First-principles data

Formula, Symmetry, System, Theory, Remark, Result
cubic Hf10Ta6C15, "Im-3m, cubic", -, DFT (r2SCAN), -, energy of formation -0.96 eV per atom
triclinic Hf12O23, "P1, triclinic", -, DFT (r2SCAN), -, volume 14.3 Å³ per atom
monoclinic CaCu6HgW8O32, "C2, monoclinic", -, r2SCAN+U, -, energy of formation -1.84 eV per atom
orthorhombic ScSBr, "Pmmn, orthorhombic", -, r2SCAN+rVV10, -, shear modulus 22 GPa; Young's modulus 52 GPa
Hf14Ge3N12, P-6m2, -, DFT (r2SCAN), -, net moment 0.00 μB per atom
KBaPt4, F-43m, interstitial H, DFT (r2SCAN), in a cell of 12 atoms, binding energy of one added H atom -0.11 eV; volume that one added H atom takes up 6.0 Å³
monoclinic Bi2Ge3Te6, "C2/m, monoclinic", -, r2SCAN+D4, -, mean surface energy of the equilibrium shape 0.29 J/m²; share of the equilibrium shape on its main form of face 33 %; flatness of the equilibrium shape 1.47; elongation of the equilibrium shape 1.35; sphericity of the equilibrium shape 0.86; formation energy of a 5 nm particle -0.021 eV per atom
Ca3Zr2O7, Cmc21, -, DFT (r2SCAN), -, bulk modulus 144 GPa
orthorhombic Ta2WO8, "Cmmm, orthorhombic", -, DFT (r2SCAN), -, volume 11.8 Å³ per atom
monoclinic CuV4O10, "C2/m, monoclinic", (001) slab, DFT (r2SCAN), -, surface energy 0.25 J/m²
monoclinic TiSi39C40, "Cm, monoclinic", (010) slab, DFT (r2SCAN), -, surface energy 2.91 J/m²
cubic MgBeAlF7, "P2_13, cubic", -, hybrid DFT (HSE06), -, volume 13.7 Å³ per atom
Hg7Zn8MnSe8S8, R3m, -, r2SCAN+rVV10, -, shear modulus 20 GPa; Young's modulus 54 GPa
triclinic copper germanate, "P-1, triclinic", -, r2SCAN+U+rVV10, -, largest atomic moment 0.70 μB; magnetisation 0.00 T; lead of parallel spins over the best other order -4 meV per magnetic atom
Ca3Ga2Ge4O14, P321, -, DFT (r2SCAN), -, density 4.59 g/cm³; energy above competing phases 62 meV/atom; cohesive energy 5.21 eV/atom
rhombohedral SnSb2Te4, "R-3m, rhombohedral", (0001) slab, DFT (r2SCAN), -, surface energy 0.04 J/m²